Calculated properties

## the reactant complex of the gas-phase protolysis Ni(tmeda)Cl2 + CH3OH → Ni(tmeda)(CH3O)Cl + HCl, triplet; tmeda: tetramethylethylenediamine
PW6B95-D3(BJ)//ωB97X-D3(BJ) results
remark: not checked against measurements
enthalpy at 298 K relative to the separated reactants: -56.9 kJ/mol

## intermediate in the gas-phase exchange of ligands between ScCl3 and BH3 to give ScHCl2 and BH2Cl, singlet, with both the old and the new bonds
PBE0-D3(BJ)//ωB97X-D3(BJ) results
remark: not checked against measurements
enthalpy at 298 K relative to the separated reactants: -127.5 kJ/mol

## an intermediate of the gas-phase reaction Ru(C2H5)Cp(CO)2 + SiCl(OSiH3)3 → RuCpCl(CO)2 + Si(OSiH3)3(CH2CH3), singlet, whose only reacting bonds are the old Ru-C and the new Si-C; second reactant: a molecular model of a chloride; surface modeled: silica
r²SCAN-D4//ωB97X-D3(BJ) results
remark: not checked against measurements
enthalpy at 298 K relative to the separated reactants: 127.9 kJ/mol

## the reactant complex of the gas-phase protolysis MoCl4 + HCOOH → Mo(HCOO)Cl3 + HCl, triplet
r²SCAN-D4//ωB97X-D3(BJ) results
remark: not checked against measurements
enthalpy at 298 K relative to the separated reactants: -67.0 kJ/mol

## an intermediate of the gas-phase ligand exchange Al(CH3CH(CH3)O)(CH3)2 + SiH2Cl2 → Al(CH3)2Cl + SiH2ClOCH(CH3)2, singlet, with both the old and the new bonds, off the path
PW6B95-D3(BJ)//ωB97X-D3(BJ) results
remark: not checked against measurements
enthalpy at 298 K relative to the separated reactants: -66.0 kJ/mol

## pre-reaction complex of the gas-phase ligand exchange MoOF4 + AlH(CH3)2 → MoH(O)F3 + Al(CH3)2F, singlet
ωB97M-V//ωB97X-D3(BJ) (ωB97X-V for some structures) results
remark: not checked against measurements
enthalpy at 298 K relative to the separated reactants: -63.2 kJ/mol

## reactant complex of the gas-phase abstraction Ru(chd)(CO)3 + NH2 → Ru(cyclo[CH2CHCHCHCHCH])(CO)3 + NH3, doublet; chd: 1,3-cyclohexadiene
ωB97M-V//ωB97X-D3(BJ) results
remark: not checked against measurements
enthalpy at 298 K relative to the separated reactants: -3.7 kJ/mol

## pre-reaction complex of the gas-phase ligand exchange MoBr4 + Si2H6 → MoHBr3 + SiH3SiH2Br, triplet
ωB97M-V//ωB97X-D3(BJ) results
remark: not checked against measurements
enthalpy at 298 K relative to the separated reactants: -11.1 kJ/mol